Formula & Space group & System & Method & Remark & Result \\
\hline
unsupported (010) nanosheet comprising 6 cationic layers of orthorhombic Pca21-HfO$_{2}$ & - & polar axis c, with 2 H2O taken up on each face per 26 Å² cell & LDA on r²SCAN+rVV10 geometries & not checked against measurements & energy with respect to the bulk monoclinic (P21/c) phase and isolated H$_{2}$O at 0 K -87.2 meV per cation; parent bulk phase energy with the monoclinic (P21/c) bulk set to zero 48.6 meV per cation \\
gaseous MgMe(NH2) & - & name: amido(methyl)magnesium & binary-encounter-Bethe (BEB) theory on Hartree-Fock orbitals with an ωB97M-V threshold & not checked against measurements & maximum total electron-impact ionization cross section 8.94 Å²; electron kinetic energy at the ionisation cross-section peak (E$_{peak}$) 66 eV \\
GeF(g) + e⁻ → Ge⁻(g) + F(g) & - & - & r²SCAN-D4//ωB97X-D3(BJ) & not checked against measurements & thermochemical threshold at 0 K 3.89 eV \\
β-Si3N4(0001) with 6.0 OH and 6.0 NH per nm² & - & etch step (*N)SiF3 + HF(g) → *NH + SiF4(g) (HF breaking the last Si-N back bond; once the site has reacted with 2 HF), 1.50 nm² cell & rev-vdW-DF2//r²SCAN+rVV10 & r2SCAN+rVV10 missed its lab check on barriers; a higher saddle may lie on the way; the reference surface relaxed to a lower form; the surface is metastable, as it has a lower form & E$_{a}$ (from the adsorbed state) 0.92 eV; E$_{TS}$ (relative to separated reactants) 0.30 eV; ΔE‡_rev (adsorbed products → TS) 1.24 eV \\
Ni(CH$_{2}$CHCH$_{2}$)$_{2}$/Ni(111) adsorption system & - & - & rev-vdW-DF2 & this method missed its lab check on binding energies & Gibbs free energy change on adsorption (harmonic) at 200 °C and 10 Pa -0.79 eV; Gibbs free energy change on adsorption (harmonic) at 300 °C and 10 Pa -0.51 eV; Gibbs free energy change on adsorption (harmonic) at 400 °C and 10 Pa -0.23 eV \\
Al3V & I4/mmm & V on Al's site, site of multiplicity 2 and symmetry 4/mmm, D022 structure & PBEsol + dilute-defect thermodynamics with r²SCAN vibrations & not checked against measurements & log10 of the equilibrium defect concentration per lattice site at 400 °C in the stoichiometric crystal -9.1; lg c$_{d}$ at thermal equilibrium, 400 °C, +0.2 at.% Al off stoichiometry, c$_{d}$ per lattice site -17.5; lg c$_{d}$ at thermal equilibrium, 400 °C, +0.2 at.% V off stoichiometry, c$_{d}$ per lattice site -2.7 \\
gaseous SnCl⁺ & - & singlet, cation of: tin monochloride & ωB97X-D3(BJ) & - & distance between the tin and chlorine atoms 2.247 Å \\
gas-phase reaction W(C2Me2)(CO)5 → W(CO)5 + butyne & - & C2Me2: 2-butyne, butyne: 2-butyne & a collision-limit estimate on PBE0-D3(BJ) & not checked against measurements & log10 of an upper bound on the high-pressure rate constant in s⁻¹ at 200 °C 3.7; log10 of an upper bound on the high-pressure rate constant in s⁻¹ at 300 °C 6.2; log10 of an upper bound on the high-pressure rate constant in s⁻¹ at 400 °C 7.9 \\
monoclinic P21/c Hf$_{0.75}$Zr$_{0.25}$O$_{2}$ with 6.25% cation-site Sc doping and 1.56% of O sites vacant for charge compensation & - & stress-free, one quasi-random Hf23Zr7Sc2O63 cell & r²SCAN+rVV10 & - & tr(ε^S)/3 (static, relative) 17.6; smallest principal static relative permittivity, strain-clamped 14.7; intermediate principal component of the static permittivity tensor (clamped) 18.3; largest principal static ε$_{r}$ at constant strain 19.7 \\
cassiterite (tin dioxide) & - & O-site S (S$_\text{O}$), charge 0 & r2SCAN & such values missed their lab check & initial-state O 1s core-level binding-energy shift relative to the perfect crystal, averaged over 2 atoms 2.8 Å from the defect center (3rd highest value among 3 site types at that distance) -0.17 eV; O 1s binding-energy shift from the defect-free crystal in the initial-state approximation (average of 2 atoms 2.8 Å from the defect center, 2nd highest shift of 3 distinct groups at that distance) -0.12 eV; O 1s binding energy shift from the defect-free crystal in the initial-state approximation, for one atom 2.8 Å from the defect centre (highest value of 3 site types at this distance) -0.02 eV; initial-state ΔE$_{B}$(O 1s) w.r.t. perfect crystal (avg. of 2 atoms at r = 3.1 Å from defect center, lower-valued of 2 site types at this r) 0.02 eV; initial-state O 1s core-level binding energy shift relative to the pristine crystal for an atom 3.1 Å from the defect center (higher value of 2 inequivalent site types at that distance) 0.08 eV; ΔE$_{B}$(O 1s) relative to the perfect crystal (initial state, mean of 2 atoms 3.2 Å from the defect centre) -0.08 eV \\
F on O's site in amorphous In-Zn oxide (In:Zn = 1:3) & - & at an O site originally bonded to Zn at 1.96 Å, Zn at 1.96 Å, Zn at 1.99 Å, In at 2.18 Å, Fermi level at the conduction band minimum, against ½F2 and ½O2 & r2SCAN & a learned potential made the glass; not checked against measurements; one site in one model; may include the glass's own relaxation & defect formation energy, q = +1 -1.46 eV \\
reaction Mo((CH3)3CN)2(N(CH3)2)2* → Mo(CH3C(CH2)(CH3)N)((CH3)3CN)(N(CH3)2)2* + H* on Mo(110) precovered with 2.3 (CH3)3CN per nm² & - & 1.75 nm² cell & optB88-vdW//rev-vdW-DF2 & the same calculation in rev-vdW-DF2 missed its lab check on clean surfaces' barriers & activation energy from the adsorbed reactant 0.63 eV; transition-state energy referenced to the vapor-phase reactant -1.09 eV; transition-state destabilisation relative to the clean surface, both energies referenced to the gas (positive = less stable) 2.73 eV \\
IGZO (InGaZnO$_{4}$) & P2/m & vacancy-Si pair (V$_\text{In}$–Si$_\text{Ga}$), Ga and Zn ordered in rows, charge -1, spin 1/2, on the In site with 6 O at a mean 2.19 Å, about C1 symmetry & PBEsol on HSE06 geometries & - & total net spin on gallium atoms 0.00 electrons; total net spin on indium atoms -0.01 electrons; total net spin on oxygen atoms 0.96 electrons; total net spin on silicon atoms 0.00 electrons; total net spin on zinc atoms 0.06 electrons \\
gas-phase dissociation TaEtCl⁺ (rearranged) → TaEt⁺ (rearranged) + Cl & - & - & ωB97M-V//ωB97X-D3(BJ) & not checked against measurements & energy of dissociation at 0 K 4.87 eV \\
m-zirconium dioxide & - & Zr-site Sn (Sn$_\text{Zr}$) & r²SCAN with HSE06 band edges & such peaks were too low in GaN & vertical emission energy for radiative hole capture by the -2 state 3.22 eV \\
[TiF$_{6}$]³⁻(aq) & - & octahedral, doublet & B3LYP-D4/C-PCM with no outer waters & - & highest harmonic frequency 467 cm^-1 \\
the third transition state in the aqueous cleavage of the Si-H bond of Si(OSiH3)3-H (a cluster model of silicon's native oxide) by OH⁻ with N(CH3)4⁺ & - & 3 further explicit waters, etchant at 1 mol/L, its parts already together, associative path; at this point: H transfer & B3LYP-D4/C-PCM & - & length of the Si–H bond to the leaving group 4.329 Å; absolute value of the imaginary frequency 361 cm^-1 \\
W at the coincidence interface of Ru(0001) with O-terminated α-quartz SiO2(0001) & - & one solute atom per 0.82 nm², matched at 13:4 surface cells, rotated by 13.9°, SiO2 strained by -0.9% and -0.9% & RPBE & the same calculation in r2SCAN missed its lab check; an idealized interface, with no sites tried inside the SiO2; the fracture surfaces are metastable; the bare oxygen-rich face may have a lower form & Rice-Wang change in work of separation per solute atom, solute on the Ru fracture surface (negative if embrittling) 0.83 eV \\
the reaction 3 Rh(CH2CHCH2)(CO)2(g) + 4 SiH4(g) → Rh3Si4(s) + 3 CH3CHCH2(g) + 6 CO(g) + 13/2 H2(g) & - & - & RPBE//rev-vdW-DF2 & this method missed its lab check, putting depositions too far uphill & ΔE$_{el}$ for the reaction -2.56 eV; Gibbs reaction energy at 200 °C, all gases at 1 bar each -7.80 eV; Gibbs reaction energy at 300 °C, all gases at 1 bar each -8.83 eV; Gibbs reaction energy at 400 °C, all gases at 1 bar each -9.87 eV \\
amorphous In-Ga-Zn oxide (In:Ga:Zn = 1:3:2) & - & O atom (bonded to 2 Ga and 1 Zn; 3.73 Å from the defect) at an O vacancy holding one H (charge -1; as H on metal; the missing O was bonded to 1 Ga and 3 Zn; nearest metals Ga at 1.6 Å, Zn at 1.6 Å, Ga at 2.0 Å, Ga at 3.2 Å and Ga at 3.3 Å) & r2SCAN & not checked against measurements; a learned potential made the glass; it may ionize in a larger cell; metals trap two of the electrons, and in HSE06 such forms are almost never as stable as charge +1; without the cell's charged background, about 0.2 eV higher per unit of positive charge; with the core hole its sign may differ & initial-state O 1s binding energy relative to the average for oxygen in the defect-free film 0.21 eV; initial-state ΔBE(O 1s) vs. the same atom without the defect -0.15 eV \\
the aqueous cleavage of the Si-N bond of Si(NHSiH3)(NH2)2-NH2 (a cluster model of silicon nitride) by water (helped by H3PO4) & - & 3 further explicit waters, etchant at 1 mol/L, associative path & r²SCAN-D4/SMD//B3LYP-D4 & this method missed its lab check & complexation free energy at 25 °C (reactant complex minus separated reactants) -19.9 kJ/mol; free energy of the Si–O bond-forming transition state TS1 relative to the isolated reactants at 25 °C 5.7 kJ/mol; free energy of intermediate 1 (adduct) at 25 °C with respect to the separated reactants -26.9 kJ/mol; ΔG of the second intermediate vs. separated reactants (adduct, 25 °C) -71.4 kJ/mol; TS3 free energy vs. free reactants (Si-N bond rupture, 25 °C) -42.7 kJ/mol; free energy of the product complex with respect to the isolated reactants at 25 °C -85.7 kJ/mol \\
polar orthorhombic (Pca21) Hf0.5Zr0.5O2 with Ga on 12.5% of the cation sites and Nb on 12.5% of the cation sites & - & stress-free, one quasi-random Hf12Zr12Ga4Nb4O64 cell, lowest unconstrained path found for polarization reversal in 32 formula units & HSE06 on r²SCAN+rVV10 geometries & the saddle is unconfirmed & theoretical VBM–CBM gap (at the transition state) 4.81 eV \\
TS of HfI$_{4}$(g) + Si(NH$_{2}$)(OSiH$_{3}$)$_{3}$(g) → Hf(NHSi(OSiH$_{3}$)$_{3}$)I3(g) + HI(g) & - & singlet path; second reactant: a molecular model of an amino group on oxide; surface modeled: silicon oxynitride & ωB97X-D3(BJ) & another of the model's groups binds in the highest saddle, which may lie too low & r(Hf–I) for the bond being broken 3.14 Å; Mayer bond order of the scissile hafnium–iodine bond 0.42; r(H–N) for the bond being broken 1.84 Å; Mayer bond order of the scissile hydrogen–nitrogen bond 0.07; forming Hf–N bond length 2.13 Å; MBO of the forming Hf–N bond 0.84 \\
bare MgO(100) & - & surface Mg atom (bonded to 5 O, and to N of the adsorbate; level with the adsorbate-free surface's top heavy atom) beside reacted trisilylamine (rearranged), coverage 0.71 per nm² & PBEsol ΔSCF on r²SCAN+rVV10 geometries & its lab check passed, but had no case like this; its calibration, in a metal, may not carry over; other products may be lower & Mg 2p3/2 binding energy (referenced to the vacuum level of the adsorbate-free surface, calibrated to one measured line) 53.33 eV \\